Calculated properties

Calculations on CaSe·2H2O (P4mm) (compare: mixture) with PBE yield a volume in PBE of 11.50 Å³ per atom and a formation energy in PBE of -1.214 eV per atom.
Calculations on Cu2AgAcRa2O7 (Pmmm) (compare: unasked) with PBE yield a volume in PBE of 15.57 Å³ per atom, a formation energy in PBE of -1.625 eV per atom and a largest moment on an atom in PBE of 0.00 μB.